Simulation summary

When an I-for-Sb substitution in ordered AlSb0.125As0.875 [F-43m] (ordered alloy, chemical potentials referenced to the elemental phases) is calculated with DFT-HSE06 (remark: not checked against measurements), the formation energy ΔE_f with the Fermi level at the center of the bandgap is 0.94 eV, the favoured charge state with the Fermi energy at the middle of the band gap is 2 e, the charge-state +2 formation energy (E_F at the VB maximum) is -0.72 eV and the charge-state 0 formation energy (E_F at the VB maximum) is 2.01 eV. We ran DFT-HSE06 on Gd on Zn's site in MgZn7Se8 [F-43m] (an ordered alloy, on the 4b site with 4 Se neighbours at a mean 2.47 Å, with the pure elements as reservoirs) (remark: the guest's 4f shell is frozen; not checked against measurements) and found that its formation energy ΔE_f with the Fermi level at the center of the bandgap is -1.80 eV, its favoured charge state with the Fermi energy at the middle of the band gap is 1 e and its charge-state +1 formation energy (E_F at the VB maximum) is -3.05 eV. We ran r2SCAN with HSE06 band edges on an interstitial Pt atom in bromellite (beryllium monoxide) (Δμ_i = 0 for all elements, relative to the elemental phases) (remark: a lower state may be missing; not checked against measurements) and found that its formation energy ΔE_f with the Fermi level at the center of the bandgap is 11.91 eV and its favoured charge state with the Fermi energy at the middle of the band gap is 0.00 e. When Se on Sb's site in GaAlSb2 [P-4m2] (an ordered alloy, with the pure elements as reservoirs) is calculated with r2SCAN+rVV10 with HSE06 band edges (remark: not checked against measurements), the formation energy ΔE_f with the Fermi level at the center of the bandgap is -0.46 eV and the favoured charge state with the Fermi energy at the middle of the band gap is 1 e. When Cr on Si's site in Si2CN4 [Aea2] (with the pure elements as reservoirs) is calculated with DFT-HSE06 (remark: a hybrid suits this metal reservoir poorly; not checked against measurements), the formation energy ΔE_f with the Fermi level at the center of the bandgap is 2.72 eV, the favoured charge state with the Fermi energy at the middle of the band gap is -1 e, the charge-state +1 formation energy (E_F at the VB maximum) is 2.38 eV, the charge-state 0 formation energy (E_F at the VB maximum) is 3.01 eV, the charge-state -1 formation energy (E_F at the VB maximum) is 5.61 eV and the charge-state -2 formation energy (E_F at the VB maximum) is 9.86 eV. We ran rev-vdW-DF2 with HSE06 band edges on a Pb-for-In substitution in ordered In0.25Al0.75As [P-43m] (ordered alloy, chemical potentials referenced to the elemental phases) (remark: not checked against measurements) and found that its formation energy ΔE_f with the Fermi level at the center of the bandgap is 1.29 eV and its favoured charge state with the Fermi energy at the middle of the band gap is 1 e. We ran r2SCAN+rVV10 with HSE06 band edges on Na on Pb's site in rock-salt PbSe [Fm-3m] (with the pure elements as reservoirs) (remark: not checked against measurements) and found that its formation energy ΔE_f with the Fermi level at the center of the bandgap is -1.13 eV and its favoured charge state with the Fermi energy at the middle of the band gap is -1 e. We ran DFT-HSE06 on Br on S's site in Ge4Se3S [P-1] (an ordered alloy, with the pure elements as reservoirs) (remark: not checked against measurements) and found that its formation energy ΔE_f with the Fermi level at the center of the bandgap is 0.45 eV, its favoured charge state with the Fermi energy at the middle of the band gap is 1 e and its charge-state +1 formation energy (E_F at the VB maximum) is -0.29 eV. When a Nb-for-Y substitution in yttrium aluminum garnet (Y3Al5O12) (Δμ_i = 0 for all elements, relative to the elemental phases) is calculated with rev-vdW-DF2 with HSE06 band edges (remark: not checked against measurements), the formation energy ΔE_f with the Fermi level at the center of the bandgap is 3.70 eV and the favoured charge state with the Fermi energy at the middle of the band gap is 1 e. When a Bi-for-Ge substitution in tetragonal germanium(IV) oxide (Δμ_i = 0 for all elements, relative to the elemental phases) is calculated with rev-vdW-DF2 with HSE06 band edges (remark: not checked against measurements), the formation energy ΔE_f with the Fermi level at the center of the bandgap is 4.29 eV and the favoured charge state with the Fermi energy at the middle of the band gap is 1 e. When a B-for-Te substitution in ordered Mg0.75Cd0.25Te [P-43m] (ordered alloy, chemical potentials referenced to the elemental phases) is calculated with DFT-HSE06 (remark: not checked against measurements), the formation energy ΔE_f with the Fermi level at the center of the bandgap is 6.12 eV, the favoured charge state with the Fermi energy at the middle of the band gap is -1 e, the charge-state +4 formation energy (E_F at the VB maximum) is 3.85 eV, the charge-state +3 formation energy (E_F at the VB maximum) is 3.92 eV, the charge-state +2 formation energy (E_F at the VB maximum) is 4.51 eV and the charge-state 0 formation energy (E_F at the VB maximum) is 6.16 eV. When an Au-for-Te substitution in paratellurite (tellurium(IV) oxide) (Δμ_i = 0 for all elements, relative to the elemental phases) is calculated with DFT-HSE06 (remark: not checked against measurements), the formation energy ΔE_f with the Fermi level at the center of the bandgap is 3.53 eV, the favoured charge state with the Fermi energy at the middle of the band gap is -1 e, the charge-state +1 formation energy (E_F at the VB maximum) is 3.62 eV, the charge-state -1 formation energy (E_F at the VB maximum) is 5.63 eV, the charge-state -2 formation energy (E_F at the VB maximum) is 7.78 eV and the charge-state -3 formation energy (E_F at the VB maximum) is 10.27 eV. When a S-for-F substitution in rhombohedral aluminium trifluoride (Δμ_i = 0 for all elements, relative to the elemental phases) is calculated with DFT-HSE06 (remark: not checked against measurements), the formation energy ΔE_f with the Fermi level at the center of the bandgap is 7.07 eV, the favoured charge state with the Fermi energy at the middle of the band gap is 0.00 e, the charge-state +3 formation energy (E_F at the VB maximum) is -2.71 eV, the charge-state +1 formation energy (E_F at the VB maximum) is 3.18 eV, the charge-state 0 formation energy (E_F at the VB maximum) is 7.07 eV and the charge-state -1 formation energy (E_F at the VB maximum) is 13.46 eV. When a Ba-for-Y substitution in Al3YN4 [Cm] (ordered alloy, chemical potentials referenced to the elemental phases) is calculated with DFT-HSE06 (remark: a hybrid suits this metal reservoir poorly; not checked against measurements), the formation energy ΔE_f with the Fermi level at the center of the bandgap is 5.69 eV, the favoured charge state with the Fermi energy at the middle of the band gap is -1 e, the charge-state +1 formation energy (E_F at the VB maximum) is 5.25 eV, the charge-state 0 formation energy (E_F at the VB maximum) is 6.18 eV and the charge-state -1 formation energy (E_F at the VB maximum) is 7.55 eV. When a Pb-for-Ge substitution in orthorhombic germanium(II) selenide (Δμ_i = 0 for all elements, relative to the elemental phases) is calculated with rev-vdW-DF2 with HSE06 band edges (remark: not checked against measurements), the formation energy ΔE_f with the Fermi level at the center of the bandgap is -0.34 eV and the favoured charge state with the Fermi energy at the middle of the band gap is 0.00 e. When an interstitial Ti atom in zircon-type hafnium(IV) silicate (Δμ_i = 0 for all elements, relative to the elemental phases) is calculated with DFT-HSE06 (remark: a lower state may be missing; a hybrid suits this metal reservoir poorly; not checked against measurements), the formation energy ΔE_f with the Fermi level at the center of the bandgap is 1.90 eV, the favoured charge state with the Fermi energy at the middle of the band gap is 2 e, the charge-state +4 formation energy (E_F at the VB maximum) is -10.80 eV, the charge-state +3 formation energy (E_F at the VB maximum) is -8.74 eV, the charge-state +2 formation energy (E_F at the VB maximum) is -5.34 eV and the charge-state +1 formation energy (E_F at the VB maximum) is -0.45 eV. We ran r2SCAN with HSE06 band edges on a Bi-for-Hf substitution in ordered Hf0.5Zr0.5O2 [P21] (ordered alloy, chemical potentials referenced to the elemental phases) (remark: not checked against measurements) and found that its formation energy ΔE_f with the Fermi level at the center of the bandgap is 8.12 eV and its favoured charge state with the Fermi energy at the middle of the band gap is -1 e. When an interstitial Ta atom in cristobalite-like germanium(IV) selenide [I-42d] (Δμ_i = 0 for all elements, relative to the elemental phases) is calculated with rev-vdW-DF2 with HSE06 band edges (remark: a lower state may be missing; not checked against measurements), the formation energy ΔE_f with the Fermi level at the center of the bandgap is 0.75 eV and the favoured charge state with the Fermi energy at the middle of the band gap is 0.00 e. When Ti on Ga's site in luzonite Ga3AlAs4 [P-43m] (an ordered alloy, with the pure elements as reservoirs) is calculated with rev-vdW-DF2 with HSE06 band edges (remark: not checked against measurements), the formation energy ΔE_f with the Fermi level at the center of the bandgap is 0.74 eV and the favoured charge state with the Fermi energy at the middle of the band gap is 0.00 e. When Zn on Mg's site in MgAl2O4 spinel [Fd-3m] (with the pure elements as reservoirs) is calculated with rev-vdW-DF2 with HSE06 band edges (remark: not checked against measurements), the formation energy ΔE_f with the Fermi level at the center of the bandgap is 2.50 eV and the favoured charge state with the Fermi energy at the middle of the band gap is 0.00 e. When O on P's site in InAl3P4 [P-43m] (an ordered alloy, with the pure elements as reservoirs) is calculated with rev-vdW-DF2 with HSE06 band edges (remark: not checked against measurements), the formation energy ΔE_f with the Fermi level at the center of the bandgap is -1.70 eV and the favoured charge state with the Fermi energy at the middle of the band gap is 1 e. When interstitial K in ferroelectric LiNbO3 [R3c] (with the pure elements as reservoirs) is calculated with rev-vdW-DF2 with HSE06 band edges (remark: a lower state may be missing; the guest may have taken a host atom's site; not checked against measurements), the formation energy ΔE_f with the Fermi level at the center of the bandgap is -0.40 eV and the favoured charge state with the Fermi energy at the middle of the band gap is 1 e. When an Ir-for-Bi substitution in Aurivillius-phase strontium bismuth tantalum oxide [Cmc21] (Δμ_i = 0 for all elements, relative to the elemental phases) is calculated with r2SCAN with HSE06 band edges (remark: not checked against measurements), the formation energy ΔE_f with the Fermi level at the center of the bandgap is 3.53 eV and the favoured charge state with the Fermi energy at the middle of the band gap is 1 e. We ran DFT-HSE06 on Ir on Al's site in InAlP2 [P-4m2] (with the pure elements as reservoirs) (remark: a lower state may be missing; a hybrid suits this metal reservoir poorly; not checked against measurements) and found that its formation energy ΔE_f with the Fermi level at the center of the bandgap is 2.33 eV, its favoured charge state with the Fermi energy at the middle of the band gap is 0.00 e, its charge-state +1 formation energy (E_F at the VB maximum) is 1.73 eV and its charge-state 0 formation energy (E_F at the VB maximum) is 2.33 eV. When an interstitial Ag atom in ordered Mg0.5Zn0.5Se [P-4m2] (ordered alloy, chemical potentials referenced to the elemental phases) is calculated with DFT-HSE06 (remark: a lower state may be missing; not checked against measurements), the formation energy ΔE_f with the Fermi level at the center of the bandgap is 1.23 eV, the favoured charge state with the Fermi energy at the middle of the band gap is 1 e and the charge-state +1 formation energy (E_F at the VB maximum) is -0.24 eV. When Mn on Sb's site in rhombohedral Sb2Te3 [R-3m] (with the pure elements as reservoirs) is calculated with r2SCAN+rVV10 with HSE06 band edges (remark: an unsure finite-size correction; not checked against measurements), the formation energy ΔE_f with the Fermi level at the center of the bandgap is -1.04 eV and the favoured charge state with the Fermi energy at the middle of the band gap is -1 e. We ran DFT-HSE06 on a Cr-for-Al substitution in ordered Ga0.75Al0.25P [P-43m] (ordered alloy, chemical potentials referenced to the elemental phases) (remark: a hybrid suits this metal reservoir poorly; not checked against measurements) and found that its formation energy ΔE_f with the Fermi level at the center of the bandgap is 1.88 eV, its favoured charge state with the Fermi energy at the middle of the band gap is -1 e, its charge-state +1 formation energy (E_F at the VB maximum) is 1.56 eV, its charge-state 0 formation energy (E_F at the VB maximum) is 1.89 eV, its charge-state -1 formation energy (E_F at the VB maximum) is 3.02 eV and its charge-state -2 formation energy (E_F at the VB maximum) is 5.11 eV. We ran rev-vdW-DF2 with HSE06 band edges on a Br-for-As substitution in ordered Ga0.875Al0.125As [F-43m] (ordered alloy, 16e site, CN = 4 (Ga), mean bond 2.46 Å, μ_i set to the pure elemental phases) (remark: not checked against measurements) and found that its formation energy ΔE_f with the Fermi level at the center of the bandgap is 1.15 eV and its favoured charge state with the Fermi energy at the middle of the band gap is 2 e. When a Be-for-Cd substitution in CdTe (cadmium(II) telluride) (Δμ_i = 0 for all elements, relative to the elemental phases) is calculated with rev-vdW-DF2 with HSE06 band edges (remark: not checked against measurements), the formation energy ΔE_f with the Fermi level at the center of the bandgap is 0.23 eV and the favoured charge state with the Fermi energy at the middle of the band gap is 0.00 e. When interstitial Mg in Zn4SeS3 [P-43m] (an ordered alloy, with the pure elements as reservoirs) is calculated with rev-vdW-DF2 with HSE06 band edges (remark: a lower state may be missing; not checked against measurements), the formation energy ΔE_f with the Fermi level at the center of the bandgap is 0.63 eV and the favoured charge state with the Fermi energy at the middle of the band gap is 2 e. We ran rev-vdW-DF2 with HSE06 band edges on a Sb-for-S substitution in galena (lead monosulfide) [Fm-3m] (Δμ_i = 0 for all elements, relative to the elemental phases) (remark: not checked against measurements) and found that its formation energy ΔE_f with the Fermi level at the center of the bandgap is 1.92 eV and its favoured charge state with the Fermi energy at the middle of the band gap is -1 e. When a C-for-Se substitution in ordered GeSe0.25S0.75 [P-1] (ordered alloy, chemical potentials referenced to the elemental phases) is calculated with r2SCAN+rVV10 with HSE06 band edges (remark: not checked against measurements), the formation energy ΔE_f with the Fermi level at the center of the bandgap is 3.10 eV and the favoured charge state with the Fermi energy at the middle of the band gap is -2 e.